Simulation summary

Q: What does DFT (PBEsol) give for layered hexagonal phase of Al₀.₆₇Sc₀.₃₃N with hafnium on 6.25% of the cation sites and a compensating cation-vacancy concentration of 2.08% of those sites, constrained to stay flat (zero external stress, random alloy modelled by one Al₂₈Sc₁₆Hf₃N₄₈ SQS) (remark: not checked against measurements)?
A: The E − E_wz is 18.4 meV per formula unit.

Q: What does r²SCAN+rVV10 give for AlN with dual cation substitution by Zn (8.33%) and Ti (8.33%) in the layered-hexagonal (h-BN-type) phase, layers held planar (zero external stress, random alloy modelled by one Al₄₀Zn₄Ti₄N₄₈ SQS) (remark: not checked against measurements)?
A: The E − E_wz is 174.6 meV per formula unit.

Q: What does HSE06 on r²SCAN+rVV10 geometries give for rock salt GaN with In on 33.3% of the cation sites (stress-free, one quasi-random Ga32In16N48 cell) (remark: the same calculation in r2SCAN+rVV10 missed its lab check)?
A: The E − E_wz is 803.5 meV per formula unit.

Task: estimate the r²SCAN+rVV10 result for zinc blende GaN with Ca on 8.33% of the cation sites and Ge on 8.33% of the cation sites (stress-free, one quasi-random Ga40Ca4Ge4N48 cell) (remark: not checked against measurements).
Answer: E − E_wz 4.2 meV per formula unit

Task: estimate the r²SCAN+rVV10 result for the planar-constrained layered hexagonal phase of AlN with scandium occupying entire c-axis columns at a cation fraction of 25% (supercell of Al₃₆Sc₁₂N₄₈, σ_ij = 0 for all components) (remark: not checked against measurements).
Answer: E − E_wz 137.1 meV per formula unit

Task: estimate the HSE06 on r²SCAN+rVV10 geometries result for zinc blende Al0.75Sc0.25N with P on 8.33% of the anion sites (zero external stress, random alloy modelled by one Al₃₆Sc₁₂P₄N₄₄ SQS) (remark: not checked against measurements).
Answer: E − E_wz 111.0 meV per formula unit

Task: estimate the r2SCAN meta-GGA result for zinc blende Al₀.₈₃Sc₀.₁₇N doped with 4.17% Gd on the cation sites (zero external stress, random alloy modelled by one Al₃₈Sc₈Gd₂N₄₈ SQS) (remark: not checked against measurements).
Answer: E − E_wz 81.0 meV per formula unit

Task: estimate the r2SCAN meta-GGA result for zinc blende GaN doped with 50% In on the cation sites (zero external stress, random alloy modelled by one Ga₂₄In₂₄N₄₈ SQS) (remark: not checked against measurements).
Answer: E − E_wz 14.8 meV per formula unit

Q: What does r2SCAN meta-GGA give for layered hexagonal Ga₀.₇₅Sc₀.₂₅N doped with 16.7 cat% B, held flat (zero external stress, random alloy modelled by one Ga₂₈Sc₁₂B₈N₄₈ SQS) (remark: not checked against measurements)?
A: The E − E_wz is 217.5 meV per formula unit.

Task: estimate the r²SCAN+rVV10 result for layered hexagonal (held flat) Ga0.75Sc0.25N with Al on 8.33% of the cation sites (stress-free, one quasi-random Ga32Sc12Al4N48 cell) (remark: not checked against measurements).
Answer: E − E_wz 253.9 meV per formula unit

Task: estimate the DFT-LDA result for cation-deficient rocksalt Al₀.₆₇Sc₀.₃₃N with 6.25% Ti and 2.08% compensating vacancies on the cation sublattice (zero external stress, random alloy modelled by one Al₂₈Sc₁₆Ti₃N₄₈ SQS) (remark: the same calculation in r2SCAN+rVV10 missed its lab check).
Answer: E − E_wz -44.0 meV per formula unit

Task: estimate the DFT (PBEsol) result for zinc blende AlN doped with 16.7% Lu on the cation sites (zero external stress, random alloy modelled by one Al₄₀Lu₈N₄₈ SQS) (remark: not checked against measurements).
Answer: E − E_wz 70.5 meV per formula unit